compound, space group, method, remark, SrRu2O6–SrFe2O6 mixing energy (P-31m endmembers as reference) [meV atom⁻¹]
SrFeRuO6, P312, PBEsol+U+SOC, doubtful: it includes the strain energy of another functional's geometry, 38.02